According to HSE06, Ge2Si(10-10) (space group P-3m1, #164) (d_slab = 13.7 Å, hydrogen termination) has a VBM depth below vacuum of 4.8 eV.
According to r2SCAN, the (010) surface of NaBH3 (space group P-1) (12.7 Å film) has a VBM depth below vacuum of 5.0 eV.